Computed values

When a substitutional Ge impurity at the Si site (Ge_Si) in 3C-silicon carbide [F4̄3m] (electrically neutral) is calculated with HSE06, the on-site force constant of Ge (in any direction) is 26.0 eV/Å².